First-principles data

r2SCAN meta-GGA predicts that Ti6Sn2N [P-3m1] has a bulk modulus of 131 GPa. r²SCAN+rVV10 gives PbSn [No. 216] a bulk modulus of 37 GPa. r2SCAN meta-GGA predicts that LuCoAl [No. 38] has a bulk modulus of 99 GPa. r²SCAN+rVV10 gives CuSn2Sb3 [No. 9] a bulk modulus of 52 GPa.